Calculated properties

Ni at the Σ3 (112)[1-10] symmetric tilt grain boundary in bcc Mo, one solute atom per 0.73 nm² by RPBE (remark: the same calculation in r2SCAN missed its lab check) => min E_seg vs. substitutional solute in bulk Mo (E_seg < 0: segregation favored) -0.39 eV
Mg at the Mo(110)/TiN(111) coincidence interface with Ti-terminated TiN, A = 0.98 nm² per solute, coincidence lattice of 14:13 surface meshes, azimuthal rotation 0.8°, TiN strained by 0.2% and -2.7% by RPBE (remark: not checked against measurements; an idealized interface, with no sites tried inside the TiN) => min E_seg vs. substitutional solute in bulk Mo (E_seg < 0: segregation favored) -0.02 eV
sulfur at the coincidence-lattice interface of molybdenum (110) with the (0001) face of β-phase Si3N4, substitutional solute on the Mo sublattice at 1.2 Å from the interfacial plane, 1.05 nm² per solute, 15:2 supercell matching, rotation 19.5°, in-plane strain in Si3N4 of 3.6% and 1.5% by r²SCAN (remark: not checked against measurements; an idealized interface, with no sites tried inside the Si3N4) => ΔE_seg (bulk Mo substitutional reference, negative = exothermic segregation) -1.78 eV
Cl at the Mo(110)/TaN(0001) coincidence interface with Ta-terminated WC-type TaN, most open Mo site substituted (one solute per 1.05 nm²), 15:14 commensurate cells, misorientation 0.4°, TaN strains 1.4% and -0.7% by r²SCAN (remark: not checked against measurements; an idealized interface, with no sites tried inside the TaN) => ΔE_seg (bulk Mo substitutional reference, negative = exothermic segregation) -0.49 eV
Al segregated to the coincidence interface between Mo(110) and Si-terminated 3C-SiC(111), most open Mo site substituted (one solute per 0.84 nm²), 6:5 commensurate cells, misorientation 19.5°, SiC strains 2.3% and 0.2% by r²SCAN (remark: not checked against measurements; an idealized interface, with no sites tried inside the SiC) => ΔE_seg (bulk Mo substitutional reference, negative = exothermic segregation) 0.47 eV
interfacial S in the Mo(110)/SiO2(0001) coincidence interface (crystalline SiO2, α-quartz structure, O-terminated), most stable interstitial configuration, interfacial area of 1.19 nm² per solute, 17:6 surface-cell matching, rotated 4.7°, strains of -0.9% and -4.3% applied to SiO2 by r²SCAN (remark: not checked against measurements; an idealized interface, with no sites tried inside the SiO2; the partner has distorted) => ΔE_seg (bulk Mo substitutional reference, negative = exothermic segregation) -2.60 eV